Computed values

| formula | space group | system | method | remark | result |
|---|---|---|---|---|---|
| pristine SrO-terminated (001) facet of SrTiO$_{3}$ in its tetragonal phase | - | etch step *OH + *OH → *O + H2O(g) (H2O forming from OH and a neighbouring OH; once the site has reacted with 2 HBr), 1.21 nm² surface cell | HSE06-D3(BJ)//r2SCAN+rVV10 | not checked against measurements; the initial surface may have a lower form; the product is barely a minimum | reaction energy with the products still adsorbed 0.43 eV |
| amorphous-phase MgSiO$_{3}$ | - | reaction Si-O + HF → Si-F + H-O of one molecule with one Si-O bond, at a representative 1.62 Å Si–O bond, with the attacked Si coordinated by 4 O, and the leaving O by 1 Si and 2 Mg at 98° and 130° to that bond | PBE0-D3(BJ) on r2SCAN+rVV10 geometries | a learned potential made the glass; the highest of 2 saddles | calculated supercell bandgap at the Γ point in the transition state 6.58 eV |
| 4H-SiC(0001), with one H on each top Si atom, after adsorbing 6.1 HCl per nm² | - | 0.98 nm² surface cell | r2SCAN+rVV10 | a rebuilt layer, which a real surface needn't reach; on the hexagonally stacked one of this polytype's two terraces | mean Bader charge before modification of surface C bonded to 1 H of the added atoms -2.89 e; post-modification mean Bader charge of surface C bound to 1 added H -2.20 e; starting mean length of the surviving C–Si back bonds at surface C to which 1 added H will be bonded 1.883 Å; avg. C-Si back bond length, modified surface, intact bonds, surface C with 1 added H 1.866 Å |
| gas-phase reaction VO(OiPr)3 + H2O → VO(OH)(OiPr)2 + iPrOH | - | - | r2SCAN-D4//PBE0-D3(BJ) | not checked against measurements; the barrier from the reactants' complex may be much higher | H$_{TS}$ − ΣH(separated reactants) at 298 K, one step 34.4 kJ mol⁻¹ |
| InGaZnO$_{4}$ with an amorphous structure | - | O atom (of those within 4 Å) whose 1s level changes most at an O vacancy (charge 0) | r2SCAN with a full core hole | such values missed their lab check; a learned potential made the glass; some sites may ionize in a larger cell; some sites include a lasting rearrangement of the glass | photon energy at which the O K-edge absorption cross-section rises to 0.25 Mb (mean of the 5 sites where the absorber is bonded to 1 In, 1 Ga and 2 Zn, 1 eV broadening, calibrated on the experimental ZnO peak) 532.07 eV; site-averaged oxygen K-edge X-ray absorption onset for the 4 atoms bound to 1 indium and 3 zinc (taken at 0.25 Mb after 1 eV broadening and calibration to the experimental peak of ZnO) 531.65 eV; normalized first moment of the O K-edge absorption spectrum over 528–548 eV (1 eV broadening, calibrated to the measured ZnO peak, 64-site average) 538.51 eV; lowest O K-edge XAS centroid among 64 sites (528–548 eV window, 1 eV broadening, aligned to the experimental peak of ZnO) 537.88 eV; highest O K-edge XAS centroid among 64 sites (528–548 eV window, 1 eV broadening, aligned to the experimental peak of ZnO) 538.84 eV; O K-edge NEXAFS centroid variability between sites (1 SD, n = 64) 0.21 eV |
| hydroxylated m-HfO$_{2}$($\bar{1}$11) with 2.3 terminal and 2.3 bridging OH groups per nm² | - | band of the O-H stretch of hydrogen-bonded OH bonded to two Hf (3 modes per cell), cell area 1.3 nm² | DFT (PBEsol) | such values missed their lab check in r2SCAN+rVV10 | ω$_{harm}$ (intensity-weighted mean) 2682 cm-1 |
| wet-etch step in which aqueous H$_{2}$F$_{3}$⁻ breaks the Si-H bond in silicon native oxide (modeled as the cluster Si(OSiH$_{3}$)$_{3}$-H) | - | extra explicit waters: 3, etchant: 1 M, mechanism: associative | r2SCAN-D4/SMD//B3LYP-D4 | this method missed its lab check | product-complex free energy at 25 °C, referenced to the free reactants -86.6 kJ mol⁻¹ |
| CH$_{3}$CH$_{2}$C* → CH$_{3}$CHC* + H* step on the Si-terminated PtSi(011) slab (axes b < a < c) | - | - | RPBE//rev-vdW-DF2 | the surface itself rearranges | activation barrier relative to the adsorbed reactant 0.86 eV |
| gas-phase reaction BMe2(acac) → BMe(acac) + Me | - | acac: acetylacetonato | a collision-limit estimate on r2SCAN-D4//PBE0-D3(BJ) | not checked against measurements | log10 of an upper bound on the high-pressure rate constant in s⁻¹ at 200 °C -3.7; log10 of an upper bound on the high-pressure rate constant in s⁻¹ at 300 °C 0.2; log10 of an upper bound on the high-pressure rate constant in s⁻¹ at 400 °C 2.9 |
| InF3(01-12) | - | reaction In* + 3 F* + 2 HNMe2(g) → In vacancy + InF(NMe2)2(g) + 2 HF(g) at a top In atom (originally bonded to 6 F), 1.17 nm² cell | ωB97M-V//r2SCAN+rVV10 | r2SCAN+rVV10 missed its lab check on which materials etch | overall ΔE per removed atom 5.84 eV |
| single gas-phase pair of neutral Ge and Re atoms | - | zero of energy at infinitely separated atoms, lowest electronic state obtained | scalar-relativistic MP2 | not checked against measurements; lacks spin-orbit coupling, which matters here | interatomic potential at 2 Å -1.136 eV; interatomic potential at 2.2 Å -1.848 eV |
| single F-for-O substitution in an amorphous oxide with cation composition In:Ga:Zn = 1:4:1 | - | average over sites | HSE06 (relaxed in HSE06) | a learned potential made the glass; not checked against measurements; some of its traps are shallow in r2SCAN, and may ionise in a larger cell | (+1/-1) defect level below the bottom of the conduction band -0.44 eV |
| Pt/AlN(10$\bar{1}$0) (single adatom, bare surface) | - | - | HSE06//r2SCAN+rVV10 | the same calculation in r2SCAN+rVV10 missed its lab check on barriers | lowest hopping diffusion barrier 0.732 eV; adatom migration barrier for hopping in the second most favorable direction 1.748 eV |
| hafnium(IV) carbide | Fm$\bar{3}$m, no. 225 | Cu in solid solution, element-rich limits at μ$_{i}$ = μ$_{i}$(pure element) or where a vacancy formation energy reaches zero, other compounds neglected | r2SCAN meta-GGA | this method missed its lab check; this route is in doubt | activation energy for Hf-vacancy-mediated diffusion at equilibrium under Hf-rich conditions, referenced to the most stable site 14.63 eV; equilibrium E$_{a}$ for Hf-vacancy-assisted diffusion from the ground-state site, C-rich 10.29 eV |
| α-quartz SiO2 | P3221 | Y on Si's site | r2SCAN with HSE06 band edges + a polaron self-interaction correction | a charge may not be stable; less sure for a partly filled d or f shell; the host's gap may be too narrow; the carriers probably lie mostly on the host's atoms; this method missed its lab check | (0/-1) defect level above the top of the valence band 2.81 eV; (0/-1) defect level below the bottom of the conduction band 4.98 eV |
| interstitial oxygen in amorphous gallium zinc oxide (Ga:Zn = 2:1) | - | site whose relaxed geometry at charge 0 is a peroxide anion, cation neighbors Ga at 1.85 and 1.97 Å for one O, Zn at 2.03 Å and Ga at 2.13 Å for its partner | HSE06 hybrid DFT | a learned potential made the glass; not checked against measurements, and a related check on crystals missed; one site in one model | (0/-2) defect level above the top of the valence band 1.36 eV |